compound; symmetry; case; theory; result; lab value
Sr₂ZnWO₆; No. 87; -; DFT-r2SCAN; magnetization M 0.00 μ_B/atom; -
NbRe₂B₆; No. 63; -; DFT-r2SCAN; V/N 9.5 Å3/atom; -
ordered Cs₀.₅Na₀.₅Co₂As₂; No. 123; -; DFT-PBEsol; V/N 18.5 Å3/atom; -
CuCoMnF₆; No. 4; -; r²SCAN+U; magnetization M 0.78 μ_B/atom; -
Fe₂RuCl₆; No. 12; -; r²SCAN+rVV10; ΔE_f -0.98 eV per atom; -
K₂Tl₂Al₃F₁₃; No. 2; -; r²SCAN+rVV10; V/N 15.1 Å3/atom; -
TmNi4In; F-43m; -; DFT-PBE; "G 56.6 GPa; E-modulus 149 GPa"; -
Ga3RhO6; R3; -; DFT-HSE06; computed smallest direct gap 4.04 eV; -
defect chalcopyrite ZnIn₂Se₄; -; (100) facet, against: water; band alignment in DD-RSH-CAM (as a correction to r²SCAN); "height of the DD-RSH-CAM conduction band edge above the water reduction level at pH 7 -0.78 eV; VBM depth below the O₂/H₂O level at pH 7 (DD-RSH-CAM) 1.95 eV; min(HER margin, OER margin) at pH = 7 with the DD-RSH-CAM functional -0.78 eV"; -
Y₂Fe₂Ni₁₅; No. 166; -; DFT-PBE; ΔE_f -0.21 eV per atom; -
Zn2Sc2(CN2)5; P-1; -; DFT-PBE; "crystallographic density D_x 2.87 g/cc; energy relative to competing phases 57 meV atom⁻¹; cohesive energy (E_coh) 5.78 eV per atom"; -
NpNi; No. 227; spin-restricted; DFT-r2SCAN; V/N 14.1 Å3/atom; -
La₅Co₁₉; No. 166; -; DFT-r2SCAN; V/N 15.2 Å3/atom; -
NiFe₂F₆; No. 65; -; r²SCAN+U; V/N 11.9 Å3/atom; -
URh₂Si₂; No. 139; -; DFT-PBE; "largest site-resolved magnetic moment 1.85 μB; μ_0M 0.00 T; absolute spin polarisation at the Fermi level 0.0 %; energy of the lowest non-ferromagnetic order relative to the ferromagnetic state -59 meV per magnetic atom"; ordered moment = 2 μB (ThCr2Si2 type, for U)
Lu₂CdS₄; No. 227; -; r²SCAN+rVV10; ΔE_f -1.92 eV per atom; -
B₃AsS₆; No. 146; -; DFT-r2SCAN; magnetization M 0.00 μ_B/atom; -
K3CoMnS3; Pm; -; DFT-r2SCAN; ΔE_f -0.96 eV per atom; -
RbTlPbS2; P21/m; -; r²SCAN+rVV10; V/N 31.1 Å3/atom; -
Ba₂CuPdO₄; No. 74; -; DFT-r2SCAN; "crystallographic density D_x 5.49 g/cc; energy relative to competing phases 63 meV atom⁻¹; cohesive energy (E_coh) 4.70 eV per atom"; -
SrHfTeO₆; No. 149; -; DFT-HSE06; "computed smallest direct gap 4.84 eV; crystallographic density D_x 6.11 g/cc"; -
Mn₃TeI₄; No. 160; -; r²SCAN+U+rVV10; "E(trial's own order) − E(lowest order found, collinear or not) 3.4 meV per magnetic atom; frozen-geometry noncollinear (NCL) energy gain 3.7 meV per magnetic atom; ∠(S_i, S_j) for the closest spins that are neither parallel nor antiparallel 120 degrees; E(lowest collinear) − E(noncollinear) 3.1 meV per magnetic atom; noncoplanar energy gain ΔE vs. the lowest collinear or coplanar spin arrangement 0.0 meV per magnetic atom; ΔE = E(FM) − E(lowest order, noncollinear included) 30 meV per magnetic atom"; -
GdPt₃; No. 194; -; DFT-r2SCAN; "crystallographic density D_x 17.39 g/cc; energy relative to competing phases 57 meV atom⁻¹; cohesive energy (E_coh) 6.21 eV per atom; total DOS at the Fermi energy 0.86 per eV per atom"; -
Ba3Lu4O9; R32; -; DFT-HSE06; magnetization M 0.00 μ_B/atom; -